Simulation summary

formula; case; functional; remark; result
dissociation of adsorbed CHNH into adsorbed HCN and H on Mo(111); -; rev-vdW-DF2; this method missed its lab check; forward activation barrier from the adsorbed reactant 0.84 eV
reaction Ru(C6H6)(chd)* → Ru(C6H6)* + chd* on Ru(0001) precovered with 7.5 NH per nm²; 1.59 nm² cell, chd: 1,3-cyclohexadiene; rev-vdW-DF2; "this method missed its lab check on clean surfaces' barriers; DFT didn't follow the whole path"; "forward activation barrier from the adsorbed reactant 2.21 eV; apparent activation energy relative to the gas-phase reactant 1.37 eV"